With the learned potential PET-MAD, at its own relaxed structure and not DFT's, we obtain for TlPtSe (space group P213) a volume, as a learned potential alone relaxes it of 24.98 Å³ per atom, a formation energy, as a learned potential alone relaxes it of -0.233 eV per atom and an energy above rivals, as a learned potential alone relaxes it of 199 meV per atom.